DFT results

## the second intermediate in the aqueous cleavage of the Si-Sn bond of SiH3-SnH3 (a cluster model of SiGeSn) by HF, 3 further explicit waters, etchant at 1 mol/L, associative path; at this point: with the bond broken and a new group on the center
B3LYP-D4/C-PCM results
Si–Sn distance to the leaving group: 4.473 Å
Si-F bond length (entering group): 1.650 Å
angle between the newly formed bond and the leaving-group bond: 122 deg

## third transition state in the aqueous oxidation of the Si-Sn bond of SiH2(OH)-SnH3 (a cluster model of SiGeSn) by HO2⁻, 3 further explicit waters, etchant at 1 mol/L, multistep oxidation; at this point: Sn-O forms and O-O breaks
B3LYP-D4/C-PCM results
Si–Sn distance to the leaving group: 4.943 Å
absolute value of the imaginary frequency: 483 cm-1

## first intermediate on the reaction profile for Si-Sn bond breaking in water with HF as the etchant (SiGeSn represented by the SiH2(OH)-SnH3 cluster), 3 further explicit waters, etchant at 1 mol/L, associative path; at this point: adduct
B3LYP-D4/C-PCM results
Si–Sn distance to the leaving group: 2.608 Å
Si-F bond length (entering group): 1.860 Å
angle between the newly formed bond and the leaving-group bond: 85 deg

## fourth transition state in the aqueous cleavage of the Si-Sn bond of SiF3-SnH3 (a cluster model of SiGeSn) by water, 3 further explicit waters, in pure water, associative path; at this point: H transfer
B3LYP-D4/C-PCM results
Si–Sn distance to the leaving group: 4.329 Å
absolute value of the imaginary frequency: 1249 cm-1

## the first transition state in the aqueous cleavage of the Si-Sn bond of SiH3-SnH3 (a cluster model of SiGeSn) by HF, 3 further explicit waters, etchant at 1 mol/L, associative path; at this point: Si-F forms and 2 H transfers
B3LYP-D4/C-PCM results
Si–Sn distance to the leaving group: 2.745 Å
absolute value of the imaginary frequency: 300 cm-1
interatomic distance r(Si-F) for the developing bond: 1.896 Å
attack angle relative to the bond to the leaving group: 180 deg

## third saddle point along the reaction path for Si–Sn bond rupture by HF in water-solvated SiH2(OH)-SnH3 (cluster model for SiGeSn), 3 further explicit waters, etchant at 1 mol/L, associative path; at this point: Si-Sn breaks and H transfer
B3LYP-D4/C-PCM results
Si–Sn distance to the leaving group: 2.838 Å
absolute value of the imaginary frequency: 542 cm-1

## second intermediate in the aqueous oxidation of the Si-Sn bond of Si(OH)3-SnH3 (a cluster model of SiGeSn) by peracetic acid, 3 further explicit waters, etchant at 1 mol/L, multistep oxidation; at this point: with the bond broken and a new group on the center
B3LYP-D4/C-PCM results
Si–Sn distance to the leaving group: 4.945 Å